DFT results

Q: What does r2SCAN+rVV10 give for Mo2RbCs3S8 [P-3m1]?
A: The electron density of states mass is 3.7 m_e, the effective density of conduction states at 300 K is 1.8e+20 per cm³, the distance to the next conduction band is 0.11 eV, the hole mass is 3.0 m_e, the hole density of states mass is 8.0 m_e and the effective density of valence states at 300 K is 5.6e+20 per cm³.

Q: What does r2SCAN+rVV10 give for GaTlFr2Cl6 [Fm-3m]?
A: The electron density of states mass is 0.98 m_e, the effective density of conduction states at 300 K is 2.4e+19 per cm³, the distance to the next conduction band is 2.76 eV, the hole mass is 0.78 m_e, the hole density of states mass is 2.7 m_e and the effective density of valence states at 300 K is 1.1e+20 per cm³.